Computed values

Compound & Case & Functional & Remark & Result \\
\hline
amorphous In-Ga oxide (In:Ga = 2:1) & O atom (bonded to 3 In and 1 Ga at 1.91 to 2.47 Å), defect-free, quenched sample 6 & LAK on r²SCAN geometries & such values missed their lab check; a learned potential made the glass & ¹⁷O C_Q 1.94 MHz \\
amorphous gallium-zinc oxide (1:5 Ga:Zn) & O atom (bonded to 4 Zn; 3.26 Å from the defect) at interstitial H (charge -1; as H on metal; nearest metals Zn at 1.7 Å, Zn at 1.7 Å, Ga at 2.9 Å, Zn at 3.2 Å and Zn at 3.2 Å) & r²SCAN & such values missed their lab check; a learned potential made the glass; usually not the lowest form at this charge & ¹⁷O C_Q -1.87 MHz; electric field gradient asymmetry parameter 0.29 \\
amorphous In-Ga oxide (In:Ga = 1:2) & O atom (bonded to 1 In and 2 Ga at 1.88 to 2.08 Å), defect-free, quenched sample 3 & LAK on r²SCAN geometries & such values missed their lab check; a learned potential made the glass & ¹⁷O C_Q 4.44 MHz \\
Ga2O3 (amorphous) & O atom (bonded to 3 Ga; 4.00 Å from the defect) (the lower in coupling of 2 such) at interstitial H (charge -1; as a hydroxyl; nearest metals Ga at 2.4 Å, Ga at 2.6 Å, Ga at 3.0 Å, Ga at 3.4 Å and Ga at 3.4 Å) & LAK on r²SCAN geometries & such values missed their lab check; a learned potential made the glass; metals trap two of the electrons; includes a lasting rearrangement of the glass & ¹⁷O C_Q 5.78 MHz \\
amorphous In-Ga-Zn oxide (In:Ga:Zn = 4:1:1) & O atom (bonded to 3 In at 2.11 Å), defect-free, quenched sample 5 & LAK on r²SCAN geometries & such values missed their lab check; a learned potential made the glass & ¹⁷O C_Q 3.20 MHz \\
amorphous indium-zinc oxide (5:1 In:Zn) & O atom (bonded to 3 In and 1 Zn; 3.63 Å from the defect) at an O vacancy (charge 0; the missing O was bonded to 2 In and 2 Zn; nearest metals In at 1.6 Å, Zn at 1.9 Å, In at 2.2 Å, Zn at 2.7 Å and In at 3.8 Å) & LAK on r²SCAN geometries & such values missed their lab check; a learned potential made the glass; it may ionize in a larger cell & ¹⁷O C_Q 1.47 MHz \\
amorphous In-Zn oxide (In:Zn = 1:2) & O atom (neighbours Zn at 1.93 Å (which has 3 O), Zn at 1.96 Å (4 O), Zn at 1.98 Å (4 O), In at 2.25 Å (6 O); 2.52 Å from the defect) at interstitial H (charge -1; as H on metal; nearest metals Zn at 1.9 Å, In at 1.9 Å, Zn at 1.9 Å, Zn at 3.2 Å and Zn at 3.2 Å) & HSE06 on r²SCAN geometries & such values missed their lab check; a learned potential made the glass; usually not the lowest form at this charge; includes a lasting rearrangement of the glass & ¹⁷O C_Q -1.55 MHz; electric field gradient asymmetry parameter 0.34 \\
non-crystalline In–Ga–Zn oxide with [In]:[Ga]:[Zn] = 5:1:6 & O atom (bonded to 1 In and 3 Zn at 1.96 to 2.14 Å), quenched structure 7, no defects & LAK on r²SCAN geometries & such values missed their lab check; a learned potential made the glass & ¹⁷O C_Q 2.54 MHz \\
non-crystalline In–Ga–Zn oxide with [In]:[Ga]:[Zn] = 2:3:1 & O atom (bonded to 1 Ga and 3 Zn; 3.38 Å from the defect) at interstitial H (charge +1; as a hydroxyl; nearest metals Ga at 2.5 Å, Ga at 2.6 Å, Ga at 2.6 Å, Zn at 2.7 Å and In at 2.8 Å) & r²SCAN & such values missed their lab check; a learned potential made the glass & ¹⁷O C_Q -1.34 MHz; electric field gradient asymmetry parameter 0.51 \\
non-crystalline In–Ga–Zn oxide with [In]:[Ga]:[Zn] = 2:1:2 & O atom (bonded to 2 In and 1 Ga; 3.59 Å from the defect) at interstitial H (charge -1; as a hydroxyl; nearest metals Ga at 2.3 Å, Ga at 2.5 Å, Ga at 2.6 Å, Zn at 2.6 Å and In at 2.6 Å) & LAK on r²SCAN geometries & such values missed their lab check; a learned potential made the glass; metals trap two of the electrons, and in HSE06 such forms are almost never as stable as charge +1; includes a lasting rearrangement of the glass & ¹⁷O C_Q 5.68 MHz \\
amorphous Ga-Zn oxide (Ga:Zn = 2:1) & O atom (bonded to 2 Ga and 1 Zn at 1.83 to 2.09 Å), defect-free, quenched sample 8 & r²SCAN with semicore states & such values missed their lab check; a learned potential made the glass & ¹⁷O C_Q -4.62 MHz \\
amorphous Ga-Zn oxide (Ga:Zn = 1:2) & O atom (bonded to 1 Ga and 2 Zn; 2.97 Å from the defect) at an O vacancy holding one H (charge +1; as H on metal; the missing O was bonded to 1 Ga and 2 Zn; nearest metals Ga at 1.7 Å, Zn at 1.9 Å, Zn at 3.3 Å, Zn at 3.3 Å and Ga at 3.3 Å) & LAK on r²SCAN geometries & such values missed their lab check; a learned potential made the glass & ¹⁷O C_Q -5.00 MHz \\
amorphous indium-gallium oxide (1:1 In:Ga) & O atom (bonded to 1 In and 2 Ga at 1.87 to 2.12 Å), quenched structure 7, no defects & LAK on r²SCAN geometries & such values missed their lab check; a learned potential made the glass & ¹⁷O C_Q 3.81 MHz \\
amorphous In-Ga-Zn oxide (In:Ga:Zn = 3:1:1) & O atom (bonded to 2 In and 1 Ga; to 3 In and 1 Ga without the defect; 3.41 Å from the defect) at an O vacancy holding one H (charge -1; as H on metal; the missing O was bonded to 4 In; nearest metals In at 2.2 Å, In at 2.3 Å, In at 2.5 Å, In at 2.6 Å and Ga at 3.5 Å) & HSE06 on r²SCAN geometries & such values missed their lab check; a learned potential made the glass; it may ionize in a larger cell; metals trap two of the electrons, and in HSE06 such forms are almost never as stable as charge +1 & ¹⁷O C_Q 3.46 MHz \\
In2O3 (amorphous) & O atom (bonded to 4 In at 2.12 to 2.25 Å), quenched structure 6, no defects & r²SCAN with semicore states & such values missed their lab check; a learned potential made the glass & ¹⁷O C_Q -2.25 MHz \\
amorphous indium-zinc oxide (2:1 In:Zn) & O atom (bonded to 2 In and 2 Zn at 1.89 to 2.28 Å), quenched structure 3, no defects & LAK on r²SCAN geometries & such values missed their lab check; a learned potential made the glass & ¹⁷O C_Q -3.10 MHz \\